MS0 gives a neutral zinc vacancy (V_{Zn}) in Mg2CdZnO4 (space group No. 123) (32-atom supercell, elemental reference states) (remark: doubtful: it includes the strain energy of another functional's geometry) a defect formation enthalpy ΔH_f of 3.01 eV.

r2SCAN predicts that silicon-site arsenic (As_{Si}) (10-fold site) in Co2AuSi4 (space group No. 166) (on 1 of 16 sublattice sites) has a DOS near E_F (about ±0.4 eV) of 0.361 states/eV per atom.

GW (G0W0@HSE06) predicts that ZnSiAsP (space group No. 24) has a calculated band gap of 2.00 eV.

r2SCAN gives platinum-site palladium (Pd_{Pt}) (next to 4 Co and 8 Fe) in Fe4CoPt3 (space group No. 12) (on 1 of 12 sublattice sites) (remark: doubtful: the cells may differ in a second way, such as a distortion that only some of them made, so their differences needn't come from the stated change) a substitution energy E_sub of 0.31 eV.